When Al2NiRh in P4/mmm, No. 123 is calculated with GGA-PBEsol, the electron-phonon resistivity at 300 K is 9.7 uOhm cm.
When Zn3Pt6Mo2Cr in Cmmm, No. 65 is calculated with BLYP (remark: not the ground state), the magnetic moment is 0.26 μB per atom.
We ran rVV10 on HfSe2Br2 in C2/m, No. 12 and found that its average volume per atom is 27.6 A^3/atom.
When Ba2Ga2O5 in C2/m is calculated with GGA-PBEsol, the bulk modulus B_0 is 99 GPa.
We ran r²SCAN+rVV10 on SnHf2S6 in C2/m, No. 12 and found that its formation energy per atom is -1.42 eV/atom.
We ran r²SCAN on Ce2N2Se in P-3m1 (-1% biaxial strain in the (0001) plane) and found that its theoretical band gap E_g is 1.07 eV.
When rhombohedral Sb2Te3 in R-3m (+1.2% shear strain between [1-100] and [11-20]) is calculated with rVV10, the lowest zone-center optical phonon frequency (negative if imaginary) is 44.87 cm^-1.
When MnSc2S2Se2 in P1 is calculated with SevenNet-l3i5 (machine-learned potential), the average volume per atom is 27.9 A^3/atom.
When Heusler InPd2Mg is calculated with r²SCAN, the formation energy per atom is -0.70 eV/atom.
We ran r²SCAN on InRbSbH in P3m1, No. 156 (lattice parameters set to RbGaSbH values) and found that its lowest zone-center optical phonon frequency (negative if imaginary) is 78.58 cm^-1, its average high-frequency dielectric constant is 7.177 and its long-wavelength index of refraction (isotropic average) is 2.679.
We ran GGA-PBEsol on Tl3La3S3Te2Se in Cm, No. 8 and found that its formation energy per atom is -1.35 eV/atom.
When ZrPdLi in Fmm2 is calculated with SG4, the average volume per atom is 16.6 A^3/atom.
When Na2TiO3 in C2/c is calculated with GGA-PBEsol, the formation energy per atom is -2.48 eV/atom. Measurements on Na2TiO3 (phase not stated) find a formation enthalpy of -1591.2 kJ/mol (298 K).
When PdTi2Sb3 in P-4m2, No. 115 is calculated with OFR2, the formation energy per atom is -0.43 eV/atom.
We ran LAK on SiSeS in I212121, No. 24 (remark: doubtful: it includes the strain energy of another functional's geometry) and found that its formation energy per atom is -0.61 eV/atom.
We ran PBEsol+DMFT on ordered MgMnSi0.75Ge0.25 in I4mm, No. 107 (uniaxially strained by +1% along [110]) (remark: not the ground state; doubtful: the result may owe much to the strain of another method's geometry) and found that its maximum dynamically screened moment of a d shell in the paramagnetic state is 2.475 μB and its maximum short-time (τ = 0) d-shell moment is 2.930 μB.
When ZnPd5P in P4/mmm, No. 123 is calculated with LDA, the N(E) within ~0.2 eV of E_F is 0.377 states/eV per atom.
When AlCsSeS in Ama2, No. 40 (+1% strain along the [001] axis, no transverse cell relaxation) is calculated with HSE06, the theoretical direct band gap is 3.938 eV.
When ordered HgS0.75Se0.25 in I4/mmm, No. 139 is calculated with vdW-DF-C09, the formation energy per atom is -0.48 eV/atom.
When CdBe3SeTe3 in R3m, No. 160 (lattice parameters set to Be3ZnSeTe3 values) is calculated with r²SCAN, the avg. NN distance r_NN is 2.369 Å and the mean Cd-site bond distance (CN = 4) is 2.696 Å.
We ran PET-MAD-S 1.6 (machine-learned potential) on AuPtLaAl in R3m, No. 160 (remark: without LO-TO splitting) and found that its highest Γ-point phonon frequency is 276 cm^-1.
When ordered In0.2Ga0.6Al0.2As0.4Sb0.6 in Cm, No. 8 is calculated with GGA-PBEsol, the longitudinal sound speed in the polycrystalline material is 4.263 km/s, the transverse elastic wave velocity in the polycrystal is 2.420 km/s and the Debye temperature from elastic constants is 266.5 K.
We ran GGA-PBEsol on MgCdZn2O4 in Cmmm (+1.5% shear strain between [010] and [001]) and found that its strain energy per atom is 0.167 meV atom⁻¹ and its shear stress is 0.368 GPa.
We ran r²SCAN on Ir2MoSi2 in P-3m1, No. 164 and found that its N(E) within ~0.2 eV of E_F is 0.666 states/eV per atom, its direction-averaged Drude plasma frequency is 5.970 eV, its intraband plasma energy for polarisation parallel to the basal plane is 6.146 eV, its c-axis Drude plasma frequency is 5.601 eV, its direction-averaged resistivity scaling figure of merit (ρ_0λ) is 8.934 10⁻¹⁶ Ω m² and its ab-plane ρ × λ is 8.403 10⁻¹⁶ Ω m².
When Ca3LaAl8 in P3m1 is calculated with HSE06 (remark: doubtful: it includes the strain energy of another functional's geometry), the formation energy per atom is -0.37 eV/atom.
When ordered Mg0.5Cd0.5SiSb1.5As0.5 in P1, No. 1 is calculated with PET-OMAD-S (machine-learned potential), the transverse elastic wave velocity in the polycrystal is 2.103 km/s and the Debye temperature from elastic constants is 230.7 K.
We ran r²SCAN+rVV10 on MoNbSe3Te in P3m1, No. 156 and found that its spin polarisation of the electronic states near the Fermi level is -20.92 %.
When Ti3NbZn2 in P4/mmm is calculated with PET-OMat-S (machine-learned potential), the lowest zone-center optical phonon frequency (negative if imaginary) is 108.0 cm^-1.
When AuAgN4Te2 in P-1, No. 2 (+1.5% strain along the [010] axis, no transverse cell relaxation) is calculated with r²SCAN+D3(BJ), the theoretical band gap E_g is 0.52 eV.
We ran GW (G0W0 from PBEsol) on ordered In0.25Al0.75P0.25As0.75 in Pmm2, No. 25 (at p = 2 GPa) and found that its theoretical band gap E_g is 1.74 eV.
We ran vdW-DF3-opt1 on MgSrO2 in P3121, No. 152 and found that its average volume per atom is 15.2 A^3/atom.
When SnSb2Te4 in R-3m, No. 166 is calculated with N12-SX, the theoretical direct band gap is 0.500 eV.